regular Hf-O bond near the a-HfO2/a-InGa3Zn2O8 interface, 1.7 Å into the amorphous HfO2 from interface 1, total charge 0, reaction: Hf-O + H2 → Hf-H + H-O / DFT-r2SCAN (remark: one path at one site in one model; not checked against measurements) / forward activation energy: 1.32 eV / energy of the transition state relative to the final state: 0.65 eV / reaction energy (negative = exothermic): 0.66 eV
In-Ga-Zn oxide (amorphous, 5:1:6 metal atomic ratio), O atom (bonded to 2 In and 1 Zn; 3.68 Å from the defect) at an O vacancy holding two H (charge +2; as one H on metal and a hydroxyl; the missing O was bonded to 2 In and 1 Ga; nearest metals Ga at 1.7 Å, In at 2.1 Å, Zn at 3.2 Å, In at 3.3 Å and Zn at 3.4 Å) / HSE06 on r2SCAN geometries (remark: such values missed their lab check; a learned potential made the glass) / ¹⁷O NMR quadrupolar coupling parameter C_Q: 4.80 MHz
bond-switching model of amorphous SiO2 at normal density, one CO2 molecule / rev-vdW-DF2 on r2SCAN+rVV10 geometries (remark: not checked against measurements; the glass is a bond-switching model) / median permeation barrier over 5 cells (highest point on the lowest-barrier path through the glass, relative to the free gas): 0.77 eV / median percolation barrier for diffusion through 5 glass cells, each measured from its deepest site: 1.17 eV
bimolecular gas-phase exchange SiF4 + Al(CH3)2Cl → SiClF3 + Al(CH3)2F / transition-state theory with Eckart tunneling on PBE0-D3(BJ)//ωB97X-D3(BJ) (remark: not checked against measurements) / log10 of the high-pressure-limit rate constant (cm³ molecule⁻¹ s⁻¹) at 100 °C: -17.9 / log10 of the high-pressure-limit rate constant (cm³ molecule⁻¹ s⁻¹) at 200 °C: -17.3 / log10 of the high-pressure-limit rate constant (cm³ molecule⁻¹ s⁻¹) at 300 °C: -16.8 / log10 of the high-pressure-limit rate constant (cm³ molecule⁻¹ s⁻¹) at 400 °C: -16.4
amorphous InGaZnO4 (cooled at 270 K/ps), 12 non-hydroxyl O atoms (those within 4 Å of the defect) at interstitial H (charge +1; as a hydroxyl; nearest metals Ga at 2.5 Å, Ga at 2.6 Å, Ga at 2.7 Å, In at 2.8 Å and Zn at 2.8 Å) / DFT-r2SCAN (remark: not checked against measurements; a learned potential made the glass; without the cell's charged background, about 0.2 eV higher per unit of positive charge) / average initial-state O 1s core-level binding energy shift relative to the same atoms in the defect-free structure: 0.12 eV
gas-phase protolysis Cu(dmap)2 + HCl → Cu(dmap)Cl + Hdmap, Hdmap: 1-dimethylamino-2-propanol, dmap: 1-dimethylamino-2-propoxide / ωB97X-D3(BJ) / first reactant's reacting Cu–O bond length: 1.88 Å / MBO(Cu–O) for the reacting bond in the first reactant: 1.17 / net charge on the Cu atom in reactant 1 by Hirshfeld partitioning: 0.57 e / length of the hydrogen–chlorine bond that reacts in the second reactant: 1.28 Å / MBO of the reacting H–Cl bond in reactant 2: 0.99
hydroxylated (-111) surface of monoclinic ZrO2, with 4.5 bridging OH groups per nm², reaction O-H* + MoO2Cl2 → O-MoO2Cl* + HCl at a full inhibitor layer of (dimethylamino)trimethylsilane (bound by SiMe3(NMe2) + H* → SiC3H9* + C2H7N; 3.0 per nm²), 1.33 nm² periodic slab model / optB88-vdW//r2SCAN+rVV10 (remark: not checked against measurements; from a constrained structure, not a true saddle; the top may be a constrained point on the way into the layer) / saddle-point energy relative to the isolated reactants: 0.83 eV / ΔE‡ shift of the TS level by the inhibitor (inhibited − uninhibited, best site on each): 2.69 eV
amorphous In-Zn oxide (In:Zn = 5:1), O atom (of a hydroxyl; neighbours In at 2.20 Å (which has 6 O), In at 2.23 Å (6 O), In at 2.29 Å (6 O); H at 0.995 Å; 1.0 Å from the defect) at interstitial H (charge +1; as a hydroxyl; nearest metals In at 2.6 Å, In at 2.7 Å, In at 2.7 Å, In at 2.8 Å and In at 3.0 Å) / LAK ΔSCF on r2SCAN geometries (remark: a learned potential made the glass; without the cell's charged background, about 0.2 eV higher per unit of positive charge) / O 1s core-level shift (CLS) from the mean O binding energy in the pristine film: 2.06 eV
the Si-terminated fluorite CoSi2(111) / 8.2 O atoms per nm² / Si-terminated fluorite CoSi2(111) junction, listed from the bottom up, close-packed rows parallel, the two leads aligned / RPBE (remark: the same calculation in r2SCAN missed its lab check; an idealized interface; the parted faces rebuild; a lower structure may exist) / work of separation at the weakest cut: 0.99 J/m2
conversion of Sc(OH)2(OScF2(H2O))(H2O) into ScF3(H2O) and Sc(OH)3(H2O) by reaction with HF in water, in pure water, 1 M undissociated molecules, continuum solvation only / DLPNO-CCSD(T)/CBS//B3LYP-D4 plus ωB97M-V/SMD solvation (remark: checked against only a few measurements; the continuum hydrates HF too weakly) / ΔG of reaction (25 °C): -24.9 kJ/mol
reaction TiI4* + SiCl3* → TiI3* + SiCl3I* on Si-terminated C49-TiSi2(021) (axes a < c < b) / harmonic transition-state theory on RPBE//rev-vdW-DF2 (remark: close to its periodic image, so may depend on the cell's size; further bonds break past the saddle) / log10 of the reverse rate constant in s⁻¹ at 300 °C, per site at unit coverages: 6.4
the aqueous oxidation of the Si-Si bond of Si(OH)2-Si on an edge of a ten-atom cage cut from silicon and capped with H, as on a (100) face (a cluster model of silicon) by H2O2, 3 further explicit waters, etchant at 1 mol/L, multistep oxidation / ωB97M-V/C-PCM//B3LYP-D4 (remark: this method missed its lab check; the change with temperature is unreliable) / log10 of the Eyring rate constant per bond (s⁻¹) at 80 °C and 1 M etchant: -1.5